DFT results

Compound	Symmetry	System	Theory	Remark	Result
TiRuRhZn	P4mm	neutral Ti on the Ru site, simulation box of 32 atoms	r2SCAN	-	electronic DOS in a window of about ±0.4 eV centered on the Fermi energy 0.421 states/eV per atom
CoAuCu4Sn6	P-3m1	-	HISS	-	electronic DOS in a window of about ±0.4 eV centered on the Fermi energy 0.291 states/eV per atom
ScHf4N4	I4/m	-	r2SCAN	-	electronic DOS in a window of about ±0.4 eV centered on the Fermi energy 0.331 states/eV per atom
BaCo2Ge2	I4/mmm	-	HSE06	-	electronic DOS in a window of about ±0.4 eV centered on the Fermi energy 0.219 states/eV per atom
V3GaC	Cmcm	-	r2SCAN	-	electronic DOS in a window of about ±0.4 eV centered on the Fermi energy 0.642 states/eV per atom
Ti3Ta2NbRu6	Fmm2	Hf substituting for Ti (site 3 of 3), 1 in 6	r2SCAN	-	electronic DOS in a window of about ±0.4 eV centered on the Fermi energy 1.026 states/eV per atom
Ca4Zn3Sn	R-3m	In substitutional on Zn (8-fold site), substitution level 1/12	BLYP	-	electronic DOS in a window of about ±0.4 eV centered on the Fermi energy 0.570 states/eV per atom
La2BiO2	I4/mmm	Ti substituting for La, 1 in 10	HSE06	-	electronic DOS in a window of about ±0.4 eV centered on the Fermi energy 0.174 states/eV per atom
Cu3Au3In2	Pmmm	-	r2SCAN	-	electronic DOS in a window of about ±0.4 eV centered on the Fermi energy 0.288 states/eV per atom
NbRh2Pd	P4/mmm	Au substitutional on Pd, substitution level 1/8	optPBE-vdW	-	electronic DOS in a window of about ±0.4 eV centered on the Fermi energy 0.673 states/eV per atom
TiVWMn	F-43m	Li substituting for Mn, 1 in 8	HSE06	-	electronic DOS in a window of about ±0.4 eV centered on the Fermi energy 0.975 states/eV per atom
Hf5Si3	P63/mcm	Fe substituting for Si, 16.7% Fe	PBEsol	-	electronic DOS in a window of about ±0.4 eV centered on the Fermi energy 0.709 states/eV per atom; spin polarisation in the vicinity of the Fermi level 0.87 %; net spin magnetization integrated over the cell 0.598 μB; largest on-site spin moment 0.646 μB
copper aluminate (CuAl2O4)	Fd-3m	Cl substitutional on O, substitution level 1/16	PBEsol	-	electronic DOS in a window of about ±0.4 eV centered on the Fermi energy 0.445 states/eV per atom; spin polarisation in the vicinity of the Fermi level -58.41 %; net spin magnetization integrated over the cell 3 μB; largest on-site spin moment 0.557 μB
HfPt9Zn2	P4/mmm	-	PBEsol	-	electronic DOS in a window of about ±0.4 eV centered on the Fermi energy 0.669 states/eV per atom
La3AlO	Pm-3m	-	LDA	-	electronic DOS in a window of about ±0.4 eV centered on the Fermi energy 0.712 states/eV per atom
Lu2FeS4	Fd-3m	-	HSE06	-	electronic DOS in a window of about ±0.4 eV centered on the Fermi energy 0.000 states/eV per atom; largest on-site spin moment 3.623 μB
Sr2Pt4GaAl3	P-4m2	neutral missing Al atom (5-fold site), simulation box of 30 atoms	PBEsol	-	electronic DOS in a window of about ±0.4 eV centered on the Fermi energy 0.463 states/eV per atom
Nb2C	P-3m1	Pb substituting for Nb, 1 in 18	r2SCAN+SOC	-	electronic DOS in a window of about ±0.4 eV centered on the Fermi energy 0.382 states/eV per atom
PdNi7	Fm-3m	Au substitutional on Pd, substitution level 1/4	HSE06	doubtful: the run may have ended in a false, metastable or unconverged electronic or spin state	electronic DOS in a window of about ±0.4 eV centered on the Fermi energy 0.317 states/eV per atom; net spin magnetization integrated over the cell 26.22 μB; largest on-site spin moment 1.153 μB
Y2AuCuSi2	P-6m2	Pt substituting for Cu, 1 in 4	PBEsol	-	electronic DOS in a window of about ±0.4 eV centered on the Fermi energy 0.448 states/eV per atom
Be12W	I4/mmm	neutral H in an interstitial position, simulation box of 52 atoms	HISS+SOC	-	electronic DOS in a window of about ±0.4 eV centered on the Fermi energy 0.128 states/eV per atom
Sr2CoAuN	P4/mmm	neutral Au on the Sr site, simulation box of 30 atoms	r2SCAN	-	electronic DOS in a window of about ±0.4 eV centered on the Fermi energy 0.427 states/eV per atom
Ni3In2Se2 shandite	-	N substitutional on Se, substitution level 1/8	SG4	-	electronic DOS in a window of about ±0.4 eV centered on the Fermi energy 0.482 states/eV per atom
Zr8In2C3N3	P-3m1	-	vdW-DF3-opt1	-	electronic DOS in a window of about ±0.4 eV centered on the Fermi energy 0.276 states/eV per atom